- reaction Ru(C2H5)Cp(CO)2* → Ru(CH3CH)Cp(CO)2* + H* on Ru(0001): optB88-vdW//rev-vdW-DF2 (remark: this method puts whole depositions too far uphill) ΔE of reaction with adsorbates at infinite separation -0.48 eV
- OOH(ads) → OH(ads) + O(ads) on the Ir(111) surface: rev-vdW-DF2 (remark: not checked against measurements) ΔE of reaction with adsorbates at infinite separation -2.59 eV
- reaction CCHCHCHC* → CHCHCHC* + C* on Si-terminated ZrSi2(021) (axes c < a < b): optB88-vdW//rev-vdW-DF2 (remark: not checked against measurements) ΔE of reaction with adsorbates at infinite separation -0.53 eV
- reaction Ta(N(CH3)2)3N* + H* → Ta(N(CH3)2)2N* + HN(CH3)2* on N-terminated ε-TaN(10-11): rev-vdW-DF2 (remark: this method puts whole depositions too far uphill) ΔE of reaction with adsorbates at infinite separation -0.16 eV
- reaction Al(acac)(CH3)2* → Al(CH3)2* + acac* on Mo(110), acac: acetylacetonate: RPBE//rev-vdW-DF2 (remark: this method puts whole depositions too far uphill) ΔE of reaction with adsorbates at infinite separation 0.05 eV
- CH₃* dissociation to CH₂* + H* on the IrAl(110) surface exposing both Al and Ir: r2SCAN+rVV10//rev-vdW-DF2 (remark: not checked against measurements) ΔE of reaction with adsorbates at infinite separation -0.17 eV
- HCN(ads) → CN(ads) + H(ads) on the Ni(111) surface: optB88-vdW//rev-vdW-DF2 (remark: not checked against measurements) ΔE of reaction with adsorbates at infinite separation 0.07 eV
- Cu₂O(100) with a bridging OH density of 5.6 nm⁻², as a model of the native oxide on Cu, reaction O-H* + HfCp(NMe2)3 → O-Hf(C5H5)(NMe2)2* + HNMe2 (HfCp(NMe2)3 = (cyclopentadienyl)tris(dimethylamido)hafnium), 1.43 nm² periodic slab model: optB88-vdW//r2SCAN+rVV10 (remark: not checked against measurements) E(adsorbed products) − E(separated reactants) -1.77 eV, reaction energy from the separated reactants to the separated products -1.56 eV, gaseous product desorption energy 0.21 eV
- AlN(0001) slab in which three of every four top aluminum atoms carry NH₂ and the fourth carries NH₃, reaction N-H* + Hf(MeCp)2Me2 → N-Hf(MeCp)2Me* + CH4 (with that N pulled off the surface in the product's settled form, so that the unit has no bond to the surface; Hf(MeCp)2Me2 = dimethylbis(methylcyclopentadienyl)hafnium), 1.00 nm² periodic slab model: optB88-vdW//r2SCAN+rVV10 (remark: not checked against measurements; a product has no bond to the surface, and might desorb; the polar slab has an unscreened field) E(adsorbed products) − E(separated reactants) -0.44 eV, reaction energy from the separated reactants to the separated products -0.12 eV, overall energy change from isolated reactants to isolated products (with annealing of the surface) -0.37 eV, gaseous product desorption energy 0.32 eV
- a-HfO₂ with a surface OH coverage of 6.7 per nm², reaction OH* + CF3C2H4SH → C3H4F3S* + H2O, 1.19 nm² periodic slab model: optB88-vdW//r2SCAN+rVV10 (remark: not checked against measurements; one patch of a glass that a learned potential made) E(adsorbed products) − E(separated reactants) -0.97 eV, reaction energy from the separated reactants to the separated products 0.57 eV, gaseous product desorption energy 1.55 eV
- reaction TiCp2* → Ti(Cp)* + (Cp)* on Al-terminated Al3Ti(110): r2SCAN+rVV10//rev-vdW-DF2 (remark: this method puts whole depositions too far uphill; a bond is so stretched that an adsorbate may be little more than its pieces) ΔE of reaction with adsorbates at infinite separation -0.60 eV
- otherwise uncovered (110) surface of GaAs, reaction AsH2* → AsH* + H* (decomposition of an adsorbed fragment; the group's H moves to a surface As atom that is three or more bonds from its site, and its As atom bonds to a surface As atom that is three or more bonds from its site) at two bonded surface atoms (Ga-AsH2 and As-H), 1.35 nm² simulation cell: HSE06-D3(BJ)//r2SCAN+rVV10 (remark: not checked against measurements) reaction energy, E(products) − E(reactants) 1.64 eV, reaction energy to the product at the most stable site found 0.91 eV
- hydroxylated m-ZrO₂(1̄11) surface (4.5 bridging OH/nm²), reaction Ru(chd)(CO)3 → Ru(chd)(CO)2* + CO (Ru(chd)(CO)3 = tricarbonyl(1,3-cyclohexadiene)ruthenium), 1.33 nm² periodic slab model: optB88-vdW//r2SCAN+rVV10 (remark: not checked against measurements) E(adsorbed products) − E(separated reactants) -0.11 eV, reaction energy from the separated reactants to the separated products 0.23 eV, gaseous product desorption energy 0.34 eV
- otherwise hydrogen-covered silicon (001)-(2×1) surface with SB steps in the rebonded configuration, reaction GeH3* + H* → GeH2* + H2(g) (elimination from an adsorbed fragment; the group's H leaves with the other site's H, and its Ge atom bonds to that site) at two neighbouring rebonded atoms at a step's foot (Si-GeH3 and Si-H), 4.73 nm² simulation cell: HSE06-D3(BJ)//r2SCAN+rVV10 with a CCSD(T) cluster correction (remark: not checked against measurements) reaction energy with products at infinite separation 1.18 eV, reaction energy, final state = products on the surface before desorption 1.11 eV, ΔE_des of the gaseous product 0.07 eV
- reaction tmeda* → CH3N(CH3)CH2CHN(CH3)CH3* + H* on Si-terminated CoSi2(111), tmeda: tetramethylethylenediamine: RPBE//rev-vdW-DF2 (remark: not checked against measurements) ΔE of reaction with adsorbates at infinite separation 0.25 eV
- a-Al₂O₃ with a surface OH coverage of 7.2 per nm², reaction MoCl5 → MoCl4* + Cl* at a full inhibitor layer of (dimethylamino)dimethyl(octyl)silane (bound by SiMe2(nOct)(NMe2) + H* → SiC10H23* + C2H7N; 2.7 per nm²), less one molecule per cell,, 1.11 nm² periodic slab model: rev-vdW-DF2//r2SCAN+rVV10 (remark: not checked against measurements; energies may be too low, as the slab itself rearranged; in the adsorbed product the ligand only bridges to the surface; one patch of a glass that a learned potential made; the slab has a lower form) E(adsorbed products) − E(separated reactants) -0.75 eV